Simulation summary

At the r2SCAN+rVV10 shifted to the HSE06 gap level, C10H16N4O8P2 (P-1) shows a computed onset–gap separation (E_onset − E_gap) of 0.05 eV, a lowest photon energy with direct absorption coefficient α_dir ≥ 10 μm⁻¹ of 2.94 eV, a direct absorption coefficient at 589 nm of 0.00 per μm and an ideal solar cell efficiency for a 0.5 μm thick absorber with direct absorption only of 4.9 %.